trigonal Mg2BaP2O8 in P-3, no. 147, (0001) plane strained biaxially by -1%; GGA-PBEsol; me*: 0.50 m₀
tetragonal HgCdSi2P4 in I-4, no. 82; HISS; me*: 0.37 m₀
orthorhombic PN2F5 in Immm, no. 71; r2SCAN+D3(BJ); me*: 1.35 m₀
tetragonal CdLi2SiSe4 in I-42m, no. 121; r²SCAN; me*: 0.21 m₀
LuRhH6 in R-3m; GGA-PBEsol; me*: 0.49 m₀
trigonal HfS2O6 in P-3m1, no. 164; DFT-LDA; me*: 0.84 m₀
Sr2NiH4 in I4/mmm; vdW-DF-cx (remark: doubtful: the gap is so narrow that the bands may be inverted); me*: 0.27 m₀
Rb2LaYO4 in P2/m; HSE; me*: 0.61 m₀
hexagonal CdCaPH in P6_3mc, no. 186, (0001) plane strained biaxially by +1%; TASK; me*: 0.46 m₀
monoclinic C8H18N2Te4 in C2/m, no. 12; HSE06+D3(BJ); me*: 1.20 m₀
CdHg2ZnS4 in Ama2; optB88-vdW; me*: 0.05 m₀
monoclinic Hg2MgS3 in Cm, no. 8; DFT-LDA; me*: 0.07 m₀